Formula & Case & Method & Remark & Result \\
\hline
amorphous SiO2 with a methylated surface, used as a model of SiOCH, having 2.8 Si-CH3 and 1.4 OH per square nanometer & reaction O-H* + BuCN → O-(BuCN·H)* (BuCN = pentanenitrile), 1.45 nm² slab cell, gas phase at 10 Pa & transition-state theory on HSE06-D3(BJ)//r²SCAN+rVV10 & r2SCAN+rVV10 missed its lab check on sticking probabilities; one patch of a glass that a learned potential made; the product can fall back, so it assumes a further step that takes 1 s; the slab may have a lower form & log10 of the net turnover frequency in s⁻¹ at 150 °C, neglecting competing reactions -16.5; log10 of the net turnover frequency in s⁻¹ at 250 °C, neglecting competing reactions -13.6; log10 of the net turnover frequency in s⁻¹ at 350 °C, neglecting competing reactions -11.5; log10 of the net turnover frequency in s⁻¹ at 450 °C, neglecting competing reactions -10.3 \\
amorphous form of InGaZnO4 & In atom (bonded to 4 O and 1 H; to 6 O without the defect; 1.85 Å from the defect) at interstitial H (charge -1; as H on metal; nearest metals Zn at 1.8 Å, In at 1.8 Å, In at 2.6 Å, In at 3.2 Å and Ga at 3.3 Å) & r2SCAN meta-GGA & such values missed their lab check, which had only other elements; a learned potential made the glass; usually not the lowest form at this charge; includes a lasting rearrangement of the glass & C_Q(¹¹⁵In) 148 MHz; asymmetry parameter η of the electric field gradient tensor 0.85 \\
bond scission of adsorbed BH3 that gives BH2* and H* on ruthenium (10-15) & - & rev-vdW-DF2 & not checked against measurements & ΔE_r (each adsorbed species calculated separately) -0.44 eV \\